Calculated properties

compound; symmetry; system; functional; remark; result
initially adsorbate-free Al(111) slab with Cl added at an areal density of 10.9 nm⁻²; -; recoil ejection of AlCl from the surface, kick along the outward normal to the group fragment of 1 Al and 1 Cl as a whole with ligands that it shared with its neighbours, which has 7 Al-Al and 1 Cl-Al bonds to the surface and whose Al lies 5.66 Å below the highest atom, 0.83 nm² cell at 0 K, one trajectory after a recoil of 3.125 eV; r²SCAN molecular dynamics; -; "magnetic moment within the fragment of 1 Al and 1 Cl's atomic spheres (at 17.06 fs) 0.00 μB; magnetic moment within the fragment of 1 Al and 1 Cl's atomic spheres (at 36.17 fs) 0.00 μB; magnetic moment within the fragment of 1 Al and 1 Cl's atomic spheres (at 57.13 fs) 0.00 μB; magnetic moment within the fragment of 1 Al and 1 Cl's atomic spheres (at 81.34 fs) 0.00 μB; magnetic moment within the fragment of 1 Al and 1 Cl's atomic spheres (at 111.74 fs) 0.00 μB; magnetic moment within the fragment of 1 Al and 1 Cl's atomic spheres (at 145.71 fs) 0.00 μB"
*Ni(C2H5)Cl → *Ni(C2H4)Cl + *H on Ni2Al3(10-11) (Al-terminated); -; -; harmonic transition-state theory on rev-vdW-DF2; "this method missed its lab check on barriers; a bond is so stretched that an adsorbate may be little more than its pieces; the barrier may be too low, as DFT didn't follow the whole path"; log10 of the reverse rate constant in s⁻¹ at 300 °C, per site at unit coverages 8.6
β-Si3N4(10-10) with 4.5 NH2 and 4.5 NH per nm²; -; band of the bend of NH bonded to Hf and Si (one mode per cell) at the reacting site after the step N-H* + HfCl4 → N-HfCl3* + HCl, 1.3 nm² cell; PBEsol; "not checked against measurements; the product may have lower forms; rough, from few k-points"; infrared intensity per cell, sum of the two in-plane polarizations 430 km/mol
Ge4Se3S; P-1; interstitial Mg, an ordered alloy; r²SCAN+rVV10 with HSE06 band edges; "a lower state may be missing; the guest may have taken a host atom's site"; "ZPL of the conduction-band-to-defect transition (initial charge state +1) 0.77 eV; E_rel (e⁻ capture at q = +1) 0.31 eV; mean phonon energy Eph for capture of an electron by the +1 charge state 16 meV; lower bound on the HR factor for electron capture at charge +1 19.0; classical barrier for nonradiative electron capture in the +1 charge state 0.17 eV; emission bandwidth at room temperature for electron capture by a center of charge +1 0.30 eV"
interphase-boundary diffusion of C along coincidence-matched Cu(111)/N-terminated WC-prototype TaN(0001); -; commensurate 4:3 interface supercell, rotated 30°, TaN strained -0.6%/-0.6%; PBEsol; "the same calculation in r2SCAN missed its lab check; an idealized interface"; "total activation energy for diffusion along [-101] 1.36 eV; total activation energy for diffusion along [1-21] 1.36 eV; change in diffusion activation energy from bulk to boundary (direction of lowest activation energy) 0.16 eV; Qgb,min − Q_bulk + E_seg -0.13 eV"
wurtzite AlN; P63mc; Ca on Al's site next to Zr on Al's site, charge -1, spin 1/2, about Cs symmetry, nucleus: N with 3 Al at 1.88 Å and 1 Zr at 2.15 Å, 2.15 Å from the atom with the most spin; r²SCAN on HSE06 geometries; -; "¹⁴N nuclear quadrupole coupling constant -0.78 MHz; atomic spin population (Voronoi partitioning) 0.049 electrons"
aqueous equilibrium [Ca(C2H5O7P2)(H2O)6]⁻ ⇌ [Ca(C2H4O7P2)(H2O)5]²⁻ + H2O + H⁺; -; ligand, in any protonation state: 1-hydroxyethane-1,1-diphosphonate; PBE0-D3(BJ)/SMD//B3LYP-D4 with 12 explicit outer waters; "the same calculation in ωB97M-V/SMD missed its lab check; the method's mean absolute error on like measurements is 2.2 log units"; pKa value at 25 °C 8.2
Si(100)-2×1 slab with the dangling bond of every dimer atom saturated by one H; -; reaction Si-H* + SiH2(NHtBu)2 → Si-SiH2(NHtBu)* + tBuNH2 (ligand exchange on a hydrogen-ended surface), simulation box cross-sectional area: 1.18 nm2; r²SCAN+rVV10; -; length of the new Si-Si bond in the product 2.37 Å
N-site-doped GaN (P63mc, [F]/([F]+[N]) = 6.25%, N_F = 2.7×10²¹ cm⁻³); -; periodic array of neutral dopants, at the undoped r2SCAN lattice, site symmetry m; r²SCAN; "not checked against measurements; another form is close in energy, and other methods may prefer it"; "mean NN distance dNN of F 2.241 angstrom; minimum nearest-neighbor bond length d_min of F 1.915 angstrom; longest bond length around F 2.868 angstrom; F off-centering distance 1.12 angstrom; mean undoped-host bond length at the substitution site 1.948 angstrom; mean normal strain (εxx + εyy + εzz)/3 on freeing the cell 0.427 %"
SiH2CH3 adsorbed on Si-terminated CoSi2(111) with 16.1 × 10¹⁴ atoms/cm² of predeposited Si; -; slab area 1.12 × 10⁻¹⁴ cm² per cell; rev-vdW-DF2; this method missed its lab check on clean surfaces; "E_f [CH4(g)/SiH4(g)/H2(g) reference] -0.55 eV; adsorption energy penalty vs. the clean surface (positive = weaker binding) 0.09 eV"
antipolar orthorhombic (Pbca) Hf0.5Zr0.5O2 with Ba on 3.12% of the cation sites and compensating vacancies on 1.56% of the O sites; -; clamped to the polar phase's (001) plane at -2% biaxial strain, in its own lowest orientation, one quasi-random Zr16Hf15BaO63 cell; r²SCAN+rVV10; -; "effective coordination number (ECN) of Ba 7.2; average bond length of Ba 2.623 angstrom; effective coordination number (ECN) of Hf 6.7; average bond length of Hf 2.128 angstrom; effective coordination number (ECN) of Zr 6.6; average bond length of Zr 2.146 angstrom"
bare rutile SnO2(110); -; ordered monolayer of the alcohol C12H26O (R-OH → RO* + H*, R = dodecyl, H* on a surface anion); rev-vdW-DF2; "this kind of calculation missed its lab check; sensitive to the slab's thickness; at one density or more, protons moved, so the layer isn't quite the equation's product"; coverage Γ of lowest E per molecule (tested at 2.33, 3.11 and 4.66) 2.33 molecules/nm²